Simulation summary

## AgGaP2Se6 (space group C2)
HSE06+D3 results
median of the optical transition energies: 5.714 eV

## A15 Cr₃Ru
SevenNet-0 (machine-learned potential) results
average volume per atom: 12 Å3/atom

## Au-Cu-Sn compound Au₂CuSn (space group R3m)
r2SCAN results
formation energy: 0.0 eV per atom

## Fe-Al compound Fe₅Al₂ (space group R3̄m)
r2SCAN results
a-axis length: 4.096 Å
lattice parameter c: 17.59 Å

## Pd-Au-In compound PdAuIn₂ (space group P4/mmm), (110) face, 9.4 Å film
HSE12 results
calculated band gap E_g: 0.0 eV

## NiO₂F (space group C222₁)
SevenNet-0 (machine-learned potential) results
lowest zone-center optical phonon frequency (negative if imaginary): -70.42 cm^-1

## Hf4AlC2Te (space group P-6m2)
r2SCAN results
a-axis length: 3.389 Å
lattice parameter c: 13.72 Å

## Li₃CuCl₄ (lithium copper chloride) (space group R3m), neutral Cl vacancy (site 3 of 4), 32-atom cell
PBEsol results
remark: doubtful
calculated maximum bandgap in the neighbourhood of the Fermi energy: 0.668 eV

## SrMg₂F₆ (strontium magnesium fluoride) (space group P3̄1m), (112̄0) face, 5.2 Å film
r2SCAN results
remark: doubtful: it includes the strain energy of another functional's geometry
surface energy: 0.7 J/m^2

## Mo-Ir-Al compound MoIr₂Al (space group P4/mmm), (110) face, 6.0 Å film
MS-PBEl results
electronic density of states near the Fermi level (within about 0.2 eV): 0.888 states/eV per atom

## 3R-LaCuO₂, W on the La site, 1 in 8
HSE06 results
calculated maximum bandgap in the neighbourhood of the Fermi energy: 1.757 eV
calculated energy gap between occupied and unoccupied states: 1.243 eV
total magnetization of the cell: 3 Bohr magnetons
largest atomic spin magnetic moment: 1.805 Bohr magnetons

## Mo-Ir-Cu-Al compound MoIr₄Cu₃Al₄ (space group C2), (100) face, 4.1 Å film
vdW-DF results
remark: doubtful: it includes the strain energy of another functional's geometry
surface energy: 2.1 J/m^2